ScNi2Si2 in I4/mmm / GGA-PBE / unit-cell parameter a: 3.822 Å / unit-cell edge length c: 9.588 Å; vs lab value: a = 3.806, c = 9.579 Å (tetragonal)
CdZnSSe in #156, Te replacing S, 1-in-9 replacement / r²SCAN / energy of substitution: 0.49 eV
2H-Si0.5Ge0.5 / GGA-PBE / ΔHf: 0.05 eV per atom
CdHg2S3(11-20) surface in #156, film thickness 6.3 Å / PET-OMAD-S+D3(BJ) (machine-learned potential) / surface energy γ: 0.56 J/m^2
B2 TiRu in Pm-3m, neutral Ti-on-Ru antisite, 32-atom cell, Ru-rich / revTPSS (remark: doubtful: it includes the strain energy of another functional's geometry) / defect formation energy: 3.34 eV
NbSiC2 in R3m, (11-20) surface, 9.6 Å film / GGA-PBEsol / average nearest-neighbor distance ⟨dNN⟩: 1.907 Å / slab thickness d between the centres of the outermost atoms: 8.132 Å / separation of the closest pair of atoms: 1.810 Å
RuIr3O8 in Cmmm / DFT-LDA / electronic density of states near the Fermi level (within about 0.4 eV): 0.445 states/eV per atom
Sc2InN3(100) surface in #12, film thickness 4.7 Å / DFT-LDA / workfunction: 4.57 eV
zinc-blende BAs(110) surface, film thickness 15.2 Å / LAK / valence band maximum below the vacuum level: 5.37 eV
MoReS4, sheet / r²SCAN / electronic density of states near the Fermi level (within about 0.4 eV): 0.384 states/eV per atom
face-centered cubic Sn(111) surface, film thickness 13.9 Å / r²SCAN / workfunction: 3.96 eV; vs lab value: Sn (I41/amd): work function 4.28 eV (photoelectric)
In2SnSiO7(010) surface in #8, film thickness 13.3 Å / GGA-PBEsol / valence band maximum below the vacuum level: 6.97 eV
rhombohedral BiFeO3 in #161 / r²SCAN / maximum local spin moment: 3.956 Bohr magnetons; vs lab value: ordered moment 3.7 μB (perovskite, for Fe, neutron diffraction)
Si5C3 in #215 / GGA-PBE / volume per atom: 12.7 Å^3/atom
TiMoS4 in #187, Cl replacing S (next to 3 Mo), 1-in-16 replacement / DFT-LDA / electronic density of states near the Fermi level (within about 0.4 eV): 0.260 states/eV per atom
anti-Ruddlesden–Popper Ca4As2O in I4/mmm, (100) surface, 4.5 Å film / HSE / CBM depth below vacuum: 1.95 eV